orthorhombic Cr3Mn5 intermetallic (space group Cmmm) / r2SCAN meta-GGA / nearest neighbours (Cr–Mn) 2.64 Å / nearest neighbours (Mn–Mn) 2.65 Å
monoclinic Sr3Au4Zn7 intermetallic (space group C2/m) / r2SCAN meta-GGA / nearest neighbours (Zn–Zn) 2.50 Å / nearest neighbours (Au–Zn) 2.64 Å / nearest neighbours (Sr–Zn) 3.12 Å / nearest neighbours (Sr–Au) 3.18 Å
Ba6GeP2 (space group C2/m) / r2SCAN+rVV10 / nearest neighbours (Ba–P) 3.11 Å / nearest neighbours (Ba–Ge) 3.44 Å
orthorhombic Hf3Pt2Si3 (hafnium platinum silicide) (space group Cmcm) / r2SCAN meta-GGA / nearest neighbours (Si–Si) 2.33 Å / nearest neighbours (Pt–Si) 2.42 Å / nearest neighbours (Hf–Si) 2.71 Å
monoclinic BiInS2 (bismuth indium sulfide) (space group P21/m) / r2SCAN+rVV10 / nearest neighbours (In–S) 2.61 Å / nearest neighbours (Bi–S) 2.62 Å
TiVBr6 (space group P-31m) / r2SCAN+U+rVV10 / nearest neighbours (Ti–Br) 2.53 Å / nearest neighbours (V–Br) 2.59 Å
tetragonal Sc3Ni2Ga intermetallic (space group P4/mmm) / r2SCAN meta-GGA / nearest neighbours (Sc–Ni) 2.71 Å / nearest neighbours (Sc–Ga) 2.89 Å
orthorhombic SrCuSn3 intermetallic (space group Cmcm) / r2SCAN meta-GGA / nearest neighbours (Cu–Sn) 2.55 Å / nearest neighbours (Sr–Sn) 3.47 Å
triclinic Na2Mn3O7 (sodium manganese oxide) (space group P-1) / r2SCAN+U / nearest neighbours (Mn–O) 1.83 Å / nearest neighbours (Na–O) 2.21 Å
tetragonal V2CrPd intermetallic (space group P4/mmm) / r2SCAN meta-GGA / nearest neighbours (V–Cr) 2.54 Å / nearest neighbours (V–Pd) 2.69 Å
monoclinic Rb2RhNp2S6 (rubidium rhodium neptunium sulfide) (space group C2/m) / r2SCAN+rVV10 / nearest neighbours (Rh–S) 2.46 Å / nearest neighbours (Np–S) 2.71 Å / nearest neighbours (Rb–S) 3.28 Å
K4AgNp3O12 (space group Im-3m) / r2SCAN+U / nearest neighbours (Np–O) 1.92 Å / nearest neighbours (Ag–O) 2.34 Å / nearest neighbours (K–O) 3.01 Å
tetragonal Rb2MgCdAs2 (rubidium magnesium cadmium arsenide) (space group P-4m2) / r2SCAN+rVV10 / nearest neighbours (Cd–As) 2.76 Å / nearest neighbours (Mg–As) 2.76 Å / nearest neighbours (Rb–As) 3.51 Å
monoclinic C19H13N (space group C2/c) / r2SCAN+rVV10 / nearest neighbours (C–H) 1.08 Å / nearest neighbours (C–N) 1.34 Å / nearest neighbours (C–C) 1.37 Å
monoclinic CoMn3(PO4)4 (space group Pm) / r2SCAN+U / nearest neighbours (P–O) 1.52 Å / nearest neighbours (Co–O) 1.86 Å / nearest neighbours (Mn–O) 1.86 Å
cubic Ni6PtSb (nickel platinum antimonide) (space group Fm-3m) / r2SCAN meta-GGA / nearest neighbours (Ni–Pt) 2.59 Å / nearest neighbours (Ni–Sb) 2.59 Å